Within r2SCAN, orthorhombic ordered Sn$_{0.5}$Si$_{1.5}$GeC(110) surface in Fmm2 (12.3 Å thin film) is found to have a conduction band minimum below the vacuum level of 4.50 eV.